Computed values

## Ge(111), with one Br on each top Ge atom, etch step (*Ge)3GeBr + HCl(g) → (*Ge)2GeBrCl + *GeH (HCl breaking the Ge-Ge back bond), 1.25 nm² cell
r2SCAN+rVV10 results
length of the new Ge-Cl bond in the product: 2.15 Å
length of the new Ge-H bond in the product: 1.55 Å